DFT results

Al5Si (Cmmm)
functional: MACE-MPA-0 (machine-learned potential)
formation enthalpy: 0.07 eV atom⁻¹

BaCaNi2Ru2Ge4 (C222)
functional: vdW-DF3-opt1
D(E) averaged from about 0.4 eV below to about 0.4 eV above EF: 0.453 states/eV per atom
ΔE_mix vs. I4̄m2 CaNiRuGe₂ and I4̄m2 BaNiRuGe₂: 39.58 meV/atom